First-principles data

Task: estimate the r2SCAN+rVV10 result for the etch step *Hf + *OH + HF(g) + H2O(g) → *Hf-F + H2O(g) + H2O(g) (HF turning OH into H2O, with H2O as the proton's relay) on hydroxylated monoclinic HfO2(001), with 7.6 bridging OH per nm² (A = 1.06 nm² per surface cell).
Answer: Hf-F distance of the newly formed bond in the product 1.96 angstrom